Simulation summary

clean silicon (001) 2×1 surface under an equibiaxial in-plane strain of +3.0%, reaction Ge2H6(g) → GeH3* + GeH3* (dissociative adsorption; the two halves go to facing atoms of two dimer rows) at whichever two nearby dimer atoms give the lowest path (bare Si and bare Si), 2.51 nm² cell; rev-vdW-DF2//r²SCAN+rVV10 (remark: r2SCAN+rVV10 missed its lab check on barriers; the path was followed in a higher electronic state); activation energy from the adsorbed state: 0.56 eV; saddle-point energy relative to the separated reactants: -0.12 eV; activation energy for the back reaction: 1.99 eV; overall kinetic barrier (largest cumulative energy climb between any state and a later one): 0.56 eV
2×1-reconstructed Ge(100) with both atoms of each dimer terminated by one H apiece, reaction Ge-H* + GeCl4 → Ge-Cl* + GeHCl3, 1.28 nm² cell; r²SCAN+rVV10 (remark: this method missed its lab check on barriers); activation barrier from the adsorbed state: 1.16 eV; E_TS − E(separated reactants): 0.79 eV
β-Si3N4(0001) (NH2: 6.0 nm⁻², NH: 6.0 nm⁻²), etch step (*N)2(*NH)Ge(NH2) + HF(g) + H2O(g) → (*N)2(*NH)GeF + H2O(g) + NH3(g) (HF replacing NH2, with H2O as the proton's relay; Ge in place of the reacting Si atom), 1.50 nm² cell; HSE06-D3(BJ)//r²SCAN+rVV10 with a ωB97M-V cluster correction (remark: r2SCAN+rVV10 missed its lab check on barriers); activation energy from the adsorbed state: 0.77 eV; relative TS energy (separated reactants = 0): -0.45 eV; activation energy of the reverse reaction starting from the adsorbed products: 0.83 eV; ΔE_overall (maximum of later-state minus earlier-state energy, incl. desorption): 0.77 eV
α-cristobalite SiO2(101) slab terminated by 4.9 single Si–OH groups per nm² of surface, etch step (*O)3SiH + HCl(g) → (*O)3SiCl + H2(g) (HCl replacing H), 1.63 nm² cell; HSE06-D3(BJ)//r²SCAN+rVV10 with a CCSD(T) cluster correction (remark: r2SCAN+rVV10 missed its lab check on barriers); activation energy from the adsorbed state: 2.04 eV; relative TS energy (separated reactants = 0): 1.56 eV; activation energy of the reverse reaction starting from the adsorbed products: 2.54 eV
Si0.5Ge0.5(100)-(2×1), with one H on each dimer atom, etch step (*Ge)(*GeH)(*Si)Si(OH) + H2O(g) → (*GeH)(*Si)Si(OH)2 + *GeH (H2O breaking the Si-Ge back bond), at the Si that starts bonded to O at 1.66, Si at 2.36, Ge at 2.40 and Ge at 2.47 Å, whose 2.40 Å bond breaks, 1.22 nm² cell; rev-vdW-DF2//r²SCAN+rVV10 (remark: r2SCAN+rVV10 missed its lab check on barriers; one random arrangement of the alloy); activation energy from the adsorbed state: 1.43 eV; relative TS energy (separated reactants = 0): 0.95 eV; energy barrier for the reverse reaction: 1.03 eV
(3 NH2 + 1 NH3) per 4 top Al atoms on AlN(0001), reaction Ru(chd)(CO)3 → Ru(chd)(CO)2* + CO (Ru(chd)(CO)3 = tricarbonyl(1,3-cyclohexadiene)ruthenium), 1.00 nm² cell; ωB97M-V//r²SCAN+rVV10 (remark: r2SCAN+rVV10 missed its lab check on barriers; the polar slab has an unscreened field); activation barrier from the adsorbed state: 2.03 eV; E_TS − E(separated reactants): 1.34 eV
monoclinic HfO2(-111), hydroxylated (2.3 nm⁻² terminal OH, 2.3 nm⁻² bridging OH, 2.3 nm⁻² H2O), etch step HCl(g) → Cl (on 1 Hf) + H (on 1 O) (HCl splitting its H-Cl bond, starting over Hf and O), 1.31 nm² cell; r²SCAN+rVV10 (remark: not checked against measurements; no saddle was found); activation energy from the initial state: 0.00 eV
bare Mo(110), reaction [C4H9O3P]H* + MoCl5 → [C4H9O3P]MoCl4* + HCl at a full inhibitor layer of butylphosphonic acid (bound by BuPO3H2 → PC4H10O3* + ½ H2; 5.9 per nm²), less one molecule per cell,, 1.54 nm² cell; rev-vdW-DF2//r²SCAN+rVV10 (remark: not checked against measurements; from a constrained structure, not a true saddle; the adsorbed precursor is ionized, so this holds only at about one per cell; the reference layer relaxed to a lower form); activation barrier from the adsorbed state: 2.83 eV